First-principles data

Crystal & Symmetry & System & Method & Calculated band gap [eV] \\
\hline
trigonal TaWMo2N4 & P-3m1 & under 3 GPa pressure & HSE06 hybrid DFT & 0.00 \\